At the optB88-vdW//rev-vdW-DF2 level, the reaction Ru(Me-amd)2(CO)2* → Ru(Me-amd)(CO)2* + Me-amd* on Ru(0001) precovered with 7.5 O per nm² (1.59 nm² cell, Me-amd: N,N'-dimethylacetamidinate) (remark: the same calculation in rev-vdW-DF2 missed its lab check on clean surfaces' barriers; the barrier may be far too high, as the path may not begin at the reactant's lowest pose) shows an activation barrier from the adsorbed reactant of 1.74 eV and an energy of the transition state relative to the gas-phase reactant of -1.72 eV.
At the r²SCAN+rVV10//rev-vdW-DF2 level, the reaction CuH* → Cu* + H* on Al/Cu-terminated θ-CuAl2(101) (remark: the same calculation in rev-vdW-DF2 missed its lab check) shows an activation barrier from the adsorbed reactant of 0.02 eV.
According to r²SCAN+rVV10//rev-vdW-DF2, the reaction MoH2Cp2* → MoHCp2* + H* on Mo(321) precovered with 6.6 CO per nm² (1.67 nm² surface supercell) (remark: the same calculation in rev-vdW-DF2 missed its lab check on clean surfaces' barriers; an adsorbate's ring lies on the surface, and has nearly left its metal) has an activation barrier from the adsorbed reactant of 0.39 eV.
At the optB88-vdW//rev-vdW-DF2 level, SiH4* dissociation to SiH3* and H* on C54-phase TiSi2(131) with mixed Si/Ti termination (indexed with a < b < c) (remark: the same calculation in rev-vdW-DF2 missed its lab check) shows an activation barrier from the adsorbed reactant of 0.09 eV and an energy of the transition state relative to the gas-phase reactant of -0.92 eV.
According to rev-vdW-DF2, the reaction Ru(tmm)(CO)2* → Ru(CO)2* + tmm* on Al/Ru-terminated RuAl(110) (tmm: trimethylenemethane) (remark: this method missed its lab check) has an activation barrier from the adsorbed reactant of 0.56 eV.
At the RPBE//rev-vdW-DF2 level, the Rh(CH2CHCH2)(CO)* fragmentation step giving Rh(CH2CHCH2)* + CO* on an Rh(100) slab shows an activation barrier from the adsorbed reactant of 0.26 eV.
At the RPBE//rev-vdW-DF2 level, the elementary step IrCl(CO)3* → IrCl(CO)2* + CO* on Ir(111) at an B precoverage of 21.3 nm⁻² (1.03 nm² surface supercell) (remark: the surface itself rearranges; an adsorbed state may be short-lived; the barrier may be too high, as the path starts above the reactants' lowest state; the search may have missed a lower arrangement of the layer) shows an activation barrier from the adsorbed reactant of 0.56 eV.
At the r²SCAN+rVV10//rev-vdW-DF2 level, cleavage of Ni(CH2CHCH2)2* into Ni(CH2CHCH2)(CH2CCH2)* + H* on a δ-Ni2Si(100) slab (cell axes b < a < c) terminated by Ni and pre-covered by 13.4 Si per nm² (1.05 nm² surface supercell) (remark: the same calculation in rev-vdW-DF2 missed its lab check on clean surfaces' barriers; the surface itself rearranges; the barrier may be far too high, as the path may not begin at the reactant's lowest pose; DFT didn't follow the whole path) shows an activation barrier from the adsorbed reactant of 1.93 eV.
At the rev-vdW-DF2 level, the reaction Ni(tmeda)Cl2* → NiCl2* + tmeda* on Ni/Si-terminated NiSi(010) (axes b < a < c) (tmeda: tetramethylethylenediamine) (remark: this method missed its lab check; the surface itself rearranges; it probably has a faster way to split; further bonds break past the saddle) shows an activation barrier from the adsorbed reactant of 0.95 eV and an energy of the transition state relative to the gas-phase reactant of -2.02 eV.
According to r²SCAN+rVV10//rev-vdW-DF2, H atom transfer from adsorbed H2O to the Al-terminated Ni2Al3(10-11) surface, leaving OH* (remark: the same calculation in rev-vdW-DF2 missed its lab check) has an activation barrier from the adsorbed reactant of 0.36 eV and an energy of the transition state relative to the gas-phase reactant of -0.49 eV.
According to RPBE//rev-vdW-DF2, the reaction Hf(NH2)F3* → Hf(NH)F3* + H* on Hf/N-terminated HfN(100) (remark: the barrier may be too low, as DFT didn't follow the whole path) has an activation barrier from the adsorbed reactant of 0.80 eV.
At the r²SCAN+rVV10//rev-vdW-DF2 level, SiBr3I* dissociation to SiBr2I* and Br* on Mo/Si-terminated t-MoSi2(110) (remark: the same calculation in rev-vdW-DF2 missed its lab check; the barrier may be too low, as DFT didn't follow the whole path) shows an activation barrier from the adsorbed reactant of 0.31 eV and an energy of the transition state relative to the gas-phase reactant of -2.29 eV.